Calculations on C hopping along O-Si⁴⁺-O in amorphous SiO2 with an oxygen vacancy (around 126: Si-O-Si 162° and 131°) at -1.0% strain with PET-MAD (a learned potential) yield an E_f (relative to the atom in c-Si) of 3.50 eV and an energy difference for the hop (final minus initial) of -0.466 eV. With PET-MAD (a learned potential), we obtain for Si hopping along Si¹⁺-O-Si²⁺ at a Si(110)/SiO2 interface, model C (across 20: Si-O-Si 139°) at +3.2% strain an E_f (relative to the atom in c-Si) of 1.90 eV and an energy difference for the hop (final minus initial) of 0.700 eV. Calculations on the O–Si(IV)–O hopping pathway for phosphorus at the interface between Si(110) and SiO2 at an applied strain of +2.4% (structure C, around site 28, Si–O–Si bridges of 142° and 130°) with HSE06 (VASP, on relaxed structures) yield an E_f (relative to the atom in c-Si) of 5.61 eV and an energy difference for the hop (final minus initial) of -2.59 eV. With HSE06 (VASP, on relaxed structures, test path: True), we obtain for Ge migration along O-Si⁴⁺-O at the Si(001)/SiO2 interface under +0.7% strain (model A, around site 18, Si-O-Si angles 144° and 154°) an E_f (relative to the atom in c-Si) of 2.84 eV and an activation energy for migration of 1.52 eV. Calculations on the arsenic atom migrating along the Se–Si⁴⁺–O linkage, with selenium substituted for one oxygen atom, at the interface between Si(111) and SiO2 (around site 24 of model D, Si–O–Si bond angles of 145° and 134°) with HSE06 (CP2K, on relaxed structures) yield an E_f (relative to the atom in c-Si) of 2.51 eV and an energy difference for the hop (final minus initial) of 1.64 eV. Calculations on Si hopping along C(for Si³⁺)-O-Si⁴⁺ at a Si(001)/SiO2 interface, model A (across 5: Si-O-Si 134°) with HSE06 (VASP, on relaxed structures, arrangements: 3) yield an E_f (relative to the atom in c-Si) of 1.71 eV and an energy difference for the hop (final minus initial) of 1.27 eV. Calculations on Sb hopping along O-Si⁴⁺-O in amorphous SiO2, model A (around 53: Si-O-Si 132° and 145°) with HSE yield an E_f (relative to the atom in c-Si) of 1.93 eV, an energy difference for the hop (final minus initial) of 0.839 eV and an activation energy for migration of 1.27 eV. With HSE, we obtain for S hopping along Si⁴⁺-O-Si⁴⁺ in amorphous SiO2, model E (across 38: Si-O-Si 145°) an E_f (relative to the atom in c-Si) of 2.65 eV and an activation energy for migration of 0.387 eV. With PET-MAD (a learned potential), we obtain for B hopping along Si⁰-Ge(for Si³⁺)-O at a rough Si(001)/SiO2 interface (entry 19: Si-Si 2.35 Å, Si-O-Si 140°) at +6.0% strain an E_f (relative to the atom in c-Si) of 1.08 eV and an activation energy for migration of 0.795 eV. Calculations on the Ba hop across Si-O-Si unit no. 1 (119°), along Si(IV)-O-Si(IV), in SiO2 glass (model A) with PET-MAD (a learned potential) yield an E_f (relative to the atom in c-Si) of -6.66 eV and an energy difference for the hop (final minus initial) of 2.74 eV. Calculations on P hopping along Ge(for Si³⁺)-O-Si⁴⁺ at a Si(001)/SiO2 interface, model B (across 2: Si-O-Si 125°) at -1.2% strain with HSE06 (VASP, on relaxed structures, arrangements: 3) yield an E_f (relative to the atom in c-Si) of 3.16 eV and an energy difference for the hop (final minus initial) of 1.34 eV. Calculations on Ge hopping along O-Sn(for Si⁴⁺)-O at a rough Si(001)/SiO2 interface (around 13: Si-O-Si 132° and 121°) with r2SCAN (VASP, on a learned potential's structure) yield an E_f (relative to the atom in c-Si) of 0.71 eV and an energy difference for the hop (final minus initial) of 0.719 eV. With PET-MAD (a learned potential), we obtain for H hopping along Si⁰-Si¹⁺-O at a thick Si(001)/SiO2 interface, model H (entry 29: Si-Si 2.36 Å, Si-O-Si 145°) at +4.0% strain an E_f (relative to the atom in c-Si) of -0.599 eV and an activation energy for migration of 0.874 eV. Calculations on B migration along Si²⁺-O-Si⁴⁺ at the Si(001)/SiO2 interface under -1.2% strain (model B, across site 21, Si-O-Si angle 150°) with HSE yield an E_f (relative to the atom in c-Si) of 3.31 eV, an energy difference for the hop (final minus initial) of 0.226 eV and an activation energy for migration of 0.646 eV. Calculations on As hopping along Ge(for Si¹⁺)-O-Si⁴⁺ at a Si(111)/SiO2 interface, model A (across 35: Si-O-Si 151°) at -5.0% strain with PET-MAD (a learned potential) yield an E_f (relative to the atom in c-Si) of 2.83 eV and an energy difference for the hop (final minus initial) of 1.82 eV. Calculations on Be hopping along Si³⁺-O-Si³⁺ at a Si(111)/SiO2 interface, model E (across 1: Si-O-Si 114°) at -1.5% strain with r2SCAN (CP2K, relaxed) yield an E_f (relative to the atom in c-Si) of -0.26 eV and an activation energy for migration of 1.07 eV.